{"compound": "solid C3H6AsN (SMILES C[As](C)C#N)", "system": "molecular crystal, space group P-1, 2 formula units per primitive cell", "method": "rev-vdW-DF2", "remark": "the crystal's vibrations may need more k-points", "lowest optical phonon frequency at Γ [1/cm]": 43}